{"compound": "SbBr3", "space_group": "P-1", "system": "at 1 GPa", "method": "evGW0@r²SCAN", "calculated band gap E_g [eV]": 3.20}
{"compound": "WLuCa2O6", "space_group": "C2/m", "system": "constrained to the Sr2LuWO6 lattice", "method": "HISS", "calculated band gap E_g [eV]": 0.00}
{"compound": "Ag2CdZrTe4", "space_group": "I-42m", "method": "TM", "calculated band gap E_g [eV]": 0.73}
{"compound": "MgHg2PbTe4", "space_group": "I-4", "system": "constrained to the CdHg2MgTe4 lattice", "method": "SCAN", "calculated band gap E_g [eV]": 0.77}
{"compound": "Sn3S2Se4", "space_group": "Cm", "method": "HSE06+D3(BJ)", "calculated band gap E_g [eV]": 1.46}
{"compound": "ordered InTe0.5S0.5", "space_group": "Pmn2_1", "system": "under uniaxial strain of +1% in the [001] direction", "method": "DFT-HSE06", "calculated band gap E_g [eV]": 1.71}
{"compound": "AlMnF5", "space_group": "Immm", "system": "biaxially strained by +1.6% in the (100) plane", "method": "DFT-HSE06", "calculated band gap E_g [eV]": 5.88}
{"compound": "AuNi2", "space_group": "I4/mmm", "method": "DFT-HSE06", "remark": "doubtful: it relaxed to a cell whose proportions differ from the given one's by over 8%", "calculated band gap E_g [eV]": 0.00}
{"compound": "SnAu2Ba2", "space_group": "Immm", "method": "DFT-PBEsol", "calculated band gap E_g [eV]": 0.00}
{"compound": "cristobalite-like boron phosphate", "system": "pressurized to 12 GPa", "method": "DFT-HSE06", "calculated band gap E_g [eV]": 10.12}
{"compound": "Al5In", "space_group": "P4/mmm", "method": "DFT-r2SCAN", "calculated band gap E_g [eV]": 0.00}
{"compound": "L12 Ag3Mg", "space_group": "Pm-3m", "method": "DFT-r2SCAN", "calculated band gap E_g [eV]": 0.00}
{"compound": "AgCuFr2S3O", "space_group": "Cm", "method": "DFT-HSE06", "calculated band gap E_g [eV]": 1.93}
{"compound": "hexagonal SnFe3", "system": "biaxially strained by +2.4% in the (0001) plane", "method": "DFT (LDA)", "calculated band gap E_g [eV]": 0.00}
{"compound": "lead metatantalate (PbTa2O6)", "space_group": "C2/m", "method": "HSEsol", "calculated band gap E_g [eV]": 4.15}
{"compound": "B3N2P", "space_group": "I-4m2", "system": "pressurized to 6 GPa", "method": "DFT-PBEsol", "calculated band gap E_g [eV]": 1.05}